1. SiC [F-43m], substitutional F on the C site at the C core of a Lomer dislocation, Burgers vector 1/2⟨110⟩, line along ⟨110⟩, glide plane (001), core structure: 5/7 ring, one defect per 12.3 Å of line: HSE06 on r²SCAN geometries (remark: not checked against measurements; the crystal between the cell's cores is strongly sheared) equilibrium charge state q at the dislocation core for EF = E_VBM + Eg/2 1 e, equilibrium charge state q in the bulk for EF = E_VBM + Eg/2 2 e, (+3/+1) transition level above the bulk valence band maximum for the defect at the dislocation core 0.52 eV, (+1/0) transition level above the bulk valence band maximum for the defect at the dislocation core 1.75 eV, ε(+3/+2) − E_VBM in the bulk 1.09 eV, ε(+2/+1) − E_VBM in the bulk 1.24 eV